DFT results

formula & symmetry & case & theory & remark & result \\
\hline
MgAgAs & P4/nmm, #129 & - & HSE06 & - & average DOS within approximately ±0.4 eV of the Fermi level 0.046 states/eV per atom \\
KNaTe & P4/nmm, #129 & - & r2SCAN & - & onset energy of strong light absorption (abs. coeff. 10/μm) 3.706 eV; R(589 nm) 14.19 %; index of refraction at 589 nm 2.208; imaginary refractive index (589 nm) 0.000; index of refraction at 193 nm 1.207; imaginary refractive index (193 nm) 1.620 \\
Zn$_{2}$Cd$_{2}$S$_{2}$SeTe & C2, #5 & 1 + 1 superlattice & Stillinger-Weber (force field) & - & mean atomic volume 25.1 Å^3/atom \\
Fe$_{2}$SiSe & Cmcm, #63 & - & PBEsol+DMFT & - & largest local d moment surviving at long times in the paramagnet 1.823 μB; instantaneous d-shell moment (maximum over sites) 2.336 μB; quasi-particle mass in units of the bare band mass 3.753 \\
La2Au2AlInGa4 & Pmm2 & 2 + 2 superlattice & r2SCAN & - & calculated density 8.507 g/cc; average nearest-neighbor distance 2.707 Å; a-axis lattice constant 4.376 Å; lattice parameter b 4.387 Å; c-axis lattice parameter 22.21 Å; mean nearest-neighbour (NN) distance of indium for a coordination number of 4 2.719 Å \\
HfTiPd$_{2}$Ni$_{2}$Al$_{2}$ & P$\bar{4}$m2, #115 & 1 + 1 superlattice & r2SCAN+rVV10 & - & average DOS within approximately ±0.4 eV of the Fermi level 0.630 states/eV per atom \\
HfZrGa$_{2}$Sn$_{4}$ & Cmmm, #65 & 1 + 1 superlattice & PBEsol & - & mean atomic volume 21.0 Å^3/atom \\
InSn & P4/mmm & 1 + 1 superlattice & LDA & - & average DOS within approximately ±0.4 eV of the Fermi level 0.502 states/eV per atom \\
Sr$_{6}$Sn$_{2}$O & P$\bar{3}$m1, #164 & - & SOGGA & - & mean atomic volume 30.8 Å^3/atom \\
CaLaTeSe & P4mm, #99 & 2 + 2 superlattice & r2SCAN+SOC & - & average DOS within approximately ±0.4 eV of the Fermi level 0.388 states/eV per atom \\
Ca$_{4}$Zn$_{2}$Al & R$\bar{3}$m, #166 & - & PBEsol & - & mean atomic volume 27.0 Å^3/atom \\
MgCu$_{2}$SnTe$_{4}$ & P$\bar{4}$2m, #111 & - & r2SCAN & - & heat of formation -0.38 eV per atom \\
TaNbPd$_{6}$ & Pmm2, #25 & 1 + 1 superlattice & LDA & - & average DOS within approximately ±0.4 eV of the Fermi level 0.567 states/eV per atom \\
Ba$_{2}$ScBiN$_{6}$ & P4/mmm, #123 & 1 + 1 superlattice & PBEsol & - & heat of formation 0.36 eV per atom \\
TiSnS$_{4}$ & P$\bar{4}$m2, #115 & 2 + 2 superlattice & HSE06 & - & calculated energy band gap 1.24 eV \\
Ga$_{2}$Se$_{2}$S & I4$_{1}$md, #109 & - & SevenNet-0 (machine-learned potential) & - & single-crystal elastic constant C44 12.91 GPa; frequency of the highest optical mode at Γ in the computed cell 336.8 1/cm; Voigt-Reuss-Hill Poisson ratio ν$_{VRH}$ 0.297; longitudinal acoustic velocity (polycrystalline average) 3.100 km/s; transverse acoustic velocity v$_{T}$ in polycrystalline form 1.666 km/s; elastic Debye temperature θ$_{D}$ 180.9 K \\
C11b Cr$_{2}$Al & - & - & r2SCAN+SOC & - & average DOS within approximately ±0.4 eV of the Fermi level 0.714 states/eV per atom \\
BaCaCuZn4Ge3 & Pmm2 & 1 + 1 superlattice & HSE06 & - & mean atomic volume 20.2 Å^3/atom \\
SrCaO2 & P-3m1 & 3 + 3 superlattice & evGW0@PBEsol & - & calculated energy band gap 5.50 eV \\
FeIr$_{4}$ZnGa$_{2}$ & P4/mmm, #123 & - & r2SCAN & - & average DOS within approximately ±0.4 eV of the Fermi level 0.199 states/eV per atom; electron spin polarization in an energy window around E$_{F}$ 13.50 %; G$_{Hill}$ 108.1 GPa; Young's modulus (Voigt–Reuss–Hill average) 283.5 GPa; single-crystal elastic constant C11 404.8 GPa; single-crystal elastic constant C12 154.5 GPa \\
Ta5Ru & Cmmm & - & PBEsol & - & mean atomic volume 16.8 Å^3/atom \\
monoclinic AlInGa2As4 & Pm & SL with (m, n) = (1, 1) & PBEsol & - & mean atomic volume 24.2 Å^3/atom \\
Ag$_{2}$SiSSe$_{2}$ & Cmc2$_{1}$, #36 & - & PBEsol & - & median of the energy distribution of optical transitions 4.242 eV \\
SrNiSnGe2 & #107 & - & SCAN & doubtful: it includes the strain energy of another functional's geometry & heat of formation -0.48 eV per atom \\